Simulation summary

Compound & Space group & Theory & Remark & Mean electronic relative permittivity & Long-wavelength refractive index (mean over directions) \\
\hline
BaSr$_5$O$_2$S$_4$ & Cm & GGA-PBEsol & - & 4.769 & 2.184 \\
CaAg$_2$SiS$_4$ & I222 & GGA-PBEsol & doubtful & 7.314 & 2.704 \\
RbKBi$_2$F$_8$ & C2/m & r2SCAN+D3(BJ) & - & 2.560 & 1.600 \\
lanthanum sulfide chloride & Pnma & r²SCAN & - & 5.672 & 2.382 \\